ZrPd6Zn5 in Cmmm by DFT (r2SCAN) (remark: metallic, and in good metals electrons carry most of the heat) => bulk modulus divided by modulus of rigidity 3.01, speed of longitudinal sound waves 4.78 km s⁻¹, shear sound velocity 2.29 km s⁻¹, average speed of sound 2.58 km s⁻¹, Debye temperature θD 313 K, minimal lattice thermal conductivity (k_min) 0.87 W m⁻¹ K⁻¹
Bi4Mg(P2O7)4 in P1 by DFT (r2SCAN) => average QTAIM atomic volume of Bi 16.7 Å³, average QTAIM atomic volume of Mg 5.0 Å³, average QTAIM atomic volume of P 2.9 Å³, average QTAIM atomic volume of O 16.7 Å³
beta-InSe in P63/mmc by r2SCAN+rVV10 => bulk modulus B0 28 GPa [measured: InSe (phase not stated): bulk modulus = 24 GPa]
Ni2IrInB in P4/mmm by DFT (r2SCAN) => E_form -0.21 eV per atom
RbBrF6 in R-3 by DFT (r2SCAN) => ⟨q_Bader⟩(Rb) 0.94 e, ⟨q_Bader⟩(Br) 2.42 e, ⟨q_Bader⟩(F) -0.56 e
TiMn4Pt15 in P4/mmm by DFT (r2SCAN) => E_form -0.61 eV per atom
Sr3Al2HfO8 in P-3m1 by r2SCAN shifted to the HSE06 gap => direct absorption edge (α = 1 μm⁻¹) 5.34 eV, calculated onset energy in excess of the band gap Eg 0.12 eV, direct absorption edge (α = 10 μm⁻¹) 6.33 eV, direct optical absorption coefficient α at λ = 589 nm 0.00 per μm, photovoltaic efficiency limit of a 0.5 μm film from direct optical transitions 0.0 %
C14H9ClN2O2S in P-1 by r2SCAN+rVV10 => bulk modulus B0 13 GPa
Na5InO4 in Pbca by DFT (r2SCAN) => Vzz at the In nucleus -6.10 ×10²¹ V/m², η of the EFG at In 0.33, unsigned quadrupole coupling constant (QCC) of In 114 MHz, highest In NQR frequency 18.8 MHz
Ca2ZrIr4Ga3 in P-4m2 by DFT (r2SCAN) => unsigned quadrupole coupling constant (QCC) of Zr 20.8 MHz, highest Zr NQR frequency 6.23 MHz
CdHfCl6 in P-31c by r2SCAN+rVV10 shifted to the HSE06 gap => long-wavelength index of refraction 1.86, clamped-ion dielectric permittivity ε(∞) 3.45, real refractive index (589 nm) 1.90, long-wavelength birefringence 0.031, refractive-index anisotropy at 589 nm 0.035, Abbe no. 30
(NH4)2CuF4·2H2O in C2/c by r2SCAN+rVV10 => hole effective mass along [101] 7.6 m₀
Y8Te in P-62m by DFT (r2SCAN) => atomic volume 32.1 Å³/atom
Cs4Zr3Se14 in C2/c by hybrid DFT (HSE06) => calculated Eg 2.29 eV
Ta5VMo4 in P4/mmm by DFT (r2SCAN) => magnitude of the V spin magnetic moment with spin-orbit coupling 1.52 Bohr magnetons
Ni12Al3As in P4/mmm by DFT (r2SCAN) => average QTAIM atomic volume of Ni 12.3 Å³, average QTAIM atomic volume of Al 5.0 Å³, average QTAIM atomic volume of As 13.8 Å³
Ca5LaTe6 in C2/m by r2SCAN+rVV10 => product of resistivity and electron mean free path along the least favourable axis 47.5 ×10⁻¹⁶ Ω m²
Mg6NiIn2 in P-62m by DFT (r2SCAN) => nickel 3d density of states at the Fermi energy per eV per nickel atom 0.39, indium 5s density of states at the Fermi energy per eV per indium atom 0.063, indium 5p density of states at the Fermi energy per eV per indium atom 0.67
BiIn2CrO6 in R3 by r2SCAN+U shifted to the HSE06 gap => direct absorption edge (α = 1 μm⁻¹) 3.50 eV, calculated onset energy in excess of the band gap Eg 0.00 eV, direct absorption edge (α = 10 μm⁻¹) 3.62 eV, direct optical absorption coefficient α at λ = 589 nm 0.00 per μm, photovoltaic efficiency limit of a 0.5 μm film from direct optical transitions 1.3 %
Li2EuSiSe4 in I-42m by DFT (r2SCAN) => maximum sphere-projected spin moment 6.92 Bohr magnetons
La3YSc4O12 in Pm by DFT (r2SCAN) => hydrostatic pressure coefficient of the energy gap 11.0 meV/GPa, calculated change in band gap per unit volumetric strain -1.86 eV, calculated logarithmic volume derivative of the minimum direct bandgap -1.86 eV, B 169 GPa
MgTi8O16 in P1 by r2SCAN+U => C44 70.9 GPa, C55 75.5 GPa, C66 85.4 GPa, C14 -7.5 GPa, C15 -2.0 GPa, C16 -23.0 GPa
Sc7Bi in Fm-3m by DFT (r2SCAN) => total magnetic moment per atom 0.39 μ_B/atom
C13H12N4O4 in P21 by r2SCAN+rVV10 => ⟨q_Bader⟩(C) 0.20 e, ⟨q_Bader⟩(H) 0.11 e, ⟨q_Bader⟩(O) -0.51 e, ⟨q_Bader⟩(N) -0.47 e